According to GGA-PBEsol, Br substituting for I in a sheet of La2GeI2 (1 in 14) (remark: doubtful: the result may have an error that comes from the set-up or the analysis) has an electron affinity of 4.50 eV.
According to SOGGA11, a neutral bromine-site vacancy (V(Br)) (site 1 of 6) in Ag3RbBr6 [P1] (supercell of 30 atoms) (remark: doubtful: the moment doesn't fit the electron count, so bands are partly filled on this k-mesh) has a net spin moment of the cell of 0.690 μB and a largest spin moment on one atom of 0.103 μB.
According to MACE-MPA-0 (machine-learned potential), SnNiO3 [R-3] has a volume of 11.5 Å³/atom.
According to r²SCAN, the (001) surface of NbTi2 [I4/mmm] (4.4 Å thick layer) has a work function of 3.26 eV.
At the HSE level, ZnCaBaN2 [I4mm] shows a computed band gap of 1.55 eV.
At the EV93 level, the (100) surface of GaCu2La2 [Immm] (6.4 Å thick layer) shows a density of states within about 0.2 eV of the Fermi level of 0.852 states/eV per atom.
At the MACE-MPA-0 (machine-learned potential) level, In2B2As3Sb [Cm] (remark: doubtful: it relaxed to a cell whose proportions differ from the given one's by over 8%) shows a bulk modulus of 59 GPa.
At the mBEEF level, B replacing Zn in InGaZnO4 [R3m, no. 160] (sublattice concentration 1/4) (remark: doubtful: it includes the strain energy of another functional's geometry) shows a substitution energy of 0.33 eV.
According to r2SCAN+D3(BJ), phosphorus at the sulfur position (P(S)) (site 1 of 4) in ordered Ga0.625Al0.375Se0.5S0.5 [P3m1] (1 in every 12 substituted) has a substitution energy of 2.12 eV.
According to r²SCAN, a neutral Sb vacancy (next to 4 Ga) in InGa5As3Sb3 [Pm] (24-atom cell, from the pure elements) (remark: doubtful) has a formation energy of 2.85 eV.
At the r²SCAN level, the (110) surface of TaTlF6 [Fm-3m] (10.0 Å thick layer) shows a surface energy of 0.11 J/m2.
According to GGA-PBEsol, ScSbS [P4/nmm] has a volume of 21.1 Å³/atom.
At the SevenNet-l3i5 (machine-learned potential) level, silicon at the aluminum position (Si(Al)) in Al2RhZr6 [P-62m] (1 in every 6 substituted) shows a substitution energy of -1.11 eV.
According to PET-MAD-S 1.6 (machine-learned potential), a neutral As vacancy (site 2 of 2) in In5N2As2Sb [Cm] (30-atom cell, from the pure elements) has a formation energy of 1.07 eV.
At the GGA-PBEsol level, silicon at the tin position (Si(Sn)) in L21 SnRu2Zr (1 in every 8 substituted) shows a substitution energy of -0.40 eV.
At the HSE level, VCo2Ge [I4/mmm] shows a net magnetic moment of 0.75 μB/atom.